Calculated properties

- Cl8 Ga3 Tl1 (C2/m, No. 12): r2SCAN+rVV10 number of 6s electrons per thallium atom in filled states 2.0, centre of gravity of the occupied Tl 6s states with respect to the top of the valence band -2.95 eV, number of 6p electrons per thallium atom in filled states 0.6, number of 4s electrons per gallium atom in filled states 1.2, centre of gravity of the occupied Ga 4s states with respect to the top of the valence band -4.58 eV, number of 4p electrons per gallium atom in filled states 1.2
- Cs3 Sc1 Se6 U2 (C2/m, No. 12): r2SCAN+rVV10 number of 5p electrons per cesium atom in filled states 6.0, band center ε_5p − E_F of occupied Cs states -10.24 eV, number of 3d electrons per scandium atom in filled states 1.6, number of 6d electrons per uranium atom in filled states 2.0, number of 5f electrons per uranium atom in filled states 3.1, band center ε_5f − E_F of occupied U states -0.44 eV
- molybdic anhydride (P6/mmm, No. 191): DFT-r2SCAN number of 4d electrons per molybdenum atom in filled states 3.3, centre of gravity of the occupied Mo 4d states with respect to the top of the valence band -4.53 eV, number of 2p electrons per oxygen atom in filled states 4.7, centre of gravity of the occupied O 2p states with respect to the top of the valence band -2.77 eV
- Fe3 Rh4 Sn1 (P4/mmm, No. 123): DFT-r2SCAN number of 3d electrons per iron atom in filled states 6.4, band center ε_3d − E_F of occupied Fe states -3.96 eV, number of 4d electrons per rhodium atom in filled states 8.5, band center ε_4d − E_F of occupied Rh states -2.97 eV, number of 5s electrons per tin atom in filled states 1.3, band center ε_5s − E_F of occupied Sn states -8.88 eV
- As1 Ba6 P2 (C2/m, No. 12): r2SCAN+rVV10 number of 5p electrons per barium atom in filled states 6.0, band center ε_5p − E_F of occupied Ba states -14.12 eV, number of 4s electrons per arsenic atom in filled states 1.8, band center ε_4s − E_F of occupied As states -9.60 eV, number of 4p electrons per arsenic atom in filled states 5.0, band center ε_4p − E_F of occupied As states -1.69 eV
- Ag3SbSe4 (Pmn21): r2SCAN+rVV10 number of 4d electrons per silver atom in filled states 9.8, centre of gravity of the occupied Ag 4d states with respect to the top of the valence band -3.58 eV, number of 5s electrons per antimony atom in filled states 1.5, centre of gravity of the occupied Sb 5s states with respect to the top of the valence band -10.67 eV, number of 5p electrons per antimony atom in filled states 2.6, number of 4p electrons per selenium atom in filled states 4.6
- Ag1 Ga2 Pd8 (C2/m, No. 12): DFT-r2SCAN number of 4d electrons per palladium atom in filled states 9.3, band center ε_4d − E_F of occupied Pd states -2.63 eV, number of 4d electrons per silver atom in filled states 9.8, band center ε_4d − E_F of occupied Ag states -4.19 eV, number of 4s electrons per gallium atom in filled states 1.1, band center ε_4s − E_F of occupied Ga states -7.14 eV
- Fe2 Pd5 Zn1 (Pbam, No. 55): DFT-r2SCAN number of 3d electrons per iron atom in filled states 6.4, band center ε_3d − E_F of occupied Fe states -3.90 eV, number of 4d electrons per palladium atom in filled states 9.4, band center ε_4d − E_F of occupied Pd states -3.15 eV, number of 3d electrons per zinc atom in filled states 10, band center ε_3d − E_F of occupied Zn states -7.26 eV
- Bi1 O4 Ru1 (C2/c, No. 15): DFT-r2SCAN number of 6s electrons per bismuth atom in filled states 1.7, centre of gravity of the occupied Bi 6s states with respect to the top of the valence band -9.01 eV, number of 6p electrons per bismuth atom in filled states 1.3, centre of gravity of the occupied Bi 6p states with respect to the top of the valence band -4.47 eV, number of 4d electrons per ruthenium atom in filled states 5.6, centre of gravity of the occupied Ru 4d states with respect to the top of the valence band -4.45 eV
- P2 Rh3 (P-4m2, No. 115): DFT-r2SCAN number of 4d electrons per rhodium atom in filled states 8.3, band center ε_4d − E_F of occupied Rh states -2.78 eV, number of 3p electrons per phosphorus atom in filled states 3.4, band center ε_3p − E_F of occupied P states -4.97 eV
- Sn3 Te1 Zr5 (P63/mcm, No. 193): DFT-r2SCAN number of 5s electrons per tellurium atom in filled states 1.6, band center ε_5s − E_F of occupied Te states -13.28 eV, number of 5p electrons per tellurium atom in filled states 4.1, band center ε_5p − E_F of occupied Te states -5.02 eV
- Pd1 Rh1 Sn4 (P4/mmm, No. 123): DFT-r2SCAN number of 4d electrons per rhodium atom in filled states 8.5, band center ε_4d − E_F of occupied Rh states -2.74 eV, number of 4d electrons per palladium atom in filled states 9.3, band center ε_4d − E_F of occupied Pd states -3.88 eV, number of 5s electrons per tin atom in filled states 1.4, band center ε_5s − E_F of occupied Sn states -7.64 eV
- Cs2KPmCl6 (P21/c): r2SCAN+rVV10 number of 5p electrons per cesium atom in filled states 6.0, centre of gravity of the occupied Cs 5p states with respect to the top of the valence band -5.63 eV, number of 3p electrons per potassium atom in filled states 6.0, centre of gravity of the occupied K 3p states with respect to the top of the valence band -10.63 eV, number of 5d electrons per promethium atom in filled states 1.6, number of 3p electrons per chlorine atom in filled states 5.6
- Bi1 Ca2 Ga3 Pt4 (P-4m2, No. 115): DFT-r2SCAN number of 5d electrons per platinum atom in filled states 9.1, band center ε_5d − E_F of occupied Pt states -3.56 eV, number of 4s electrons per gallium atom in filled states 1.3, band center ε_4s − E_F of occupied Ga states -6.83 eV, number of 4p electrons per gallium atom in filled states 2.4, band center ε_4p − E_F of occupied Ga states -3.57 eV
- F8 Ge2 Hf1 (C2/m, No. 12): r2SCAN+rVV10 number of 2p electrons per fluorine atom in filled states 5.6, centre of gravity of the occupied F 2p states with respect to the top of the valence band -3.83 eV
- Mg1 Pd1 Pt1 Y1 (F-43m, No. 216): DFT-r2SCAN number of 4d electrons per yttrium atom in filled states 2.2, band center ε_4d − E_F of occupied Y states -3.03 eV, number of 4d electrons per palladium atom in filled states 9.4, band center ε_4d − E_F of occupied Pd states -3.21 eV, number of 5d electrons per platinum atom in filled states 9.2, band center ε_5d − E_F of occupied Pt states -3.40 eV